First-principles data

We ran PBEsol on KPtS6I (P-31m) (remark: doubtful) and found that its ΔE relative to the P312 configuration is 33.18 meV per atom.
We ran PET-OMat-S (machine-learned potential) on V6PN2 (P-31m) (P-31m order with 67% unlike pairs) and found that its ΔE relative to the P312 configuration is -10.59 meV per atom.
When SrGeTeS6 (P-31m) is calculated with PBEsol (remark: doubtful: it includes the strain energy of another functional's geometry), the ΔE relative to the P312 configuration is 62.56 meV per atom.